* CaBe(CO3)2 in C2, no. 5: HSE06 calculated minimum direct energy gap 7.32 eV, density 2.03 g cm⁻³
* Y4MnFe3O12 in P2_1/c, no. 14: r2SCAN volume per atom 11.2 Å³/atom
* ScUTe3 in Cmcm: PBE formation enthalpy -0.93 eV per atom
* Li2MnOTe in P4/mmm, no. 123: PBE total magnetic moment per atom 0.00 μB per atom
* CsFeO2 in I-42d, no. 122: r2SCAN density 4.99 g cm⁻³, signed distance to the hull of all other phases (positive above) -126 meV per atom, cohesive energy 4.54 eV per atom
* CuMnF4 in Pmc2_1, no. 26: r²SCAN+U density 4.05 g cm⁻³, signed distance to the hull of all other phases (positive above) 92 meV per atom, DOS at the Fermi level 0.27 per eV per atom
* FeAuF6 in Fm-3m, no. 225, transition: Curie: PBE+U linear response, Monte Carlo Curie temperature from linear response 693 K
* Bi2O3 in Cmc2_1, no. 36: PBE formation enthalpy -1.09 eV per atom; vs observed: Bi2O3 (P21/c): formation enthalpy = -137.1 kcal/mol (291 K)